Q: What does LDA give for ordered Si2.5Sn0.5C2 (space group R3m) (at 1.5 GPa)?
A: The DOS within ~0.2 eV of EF is 0.214 states/eV per atom.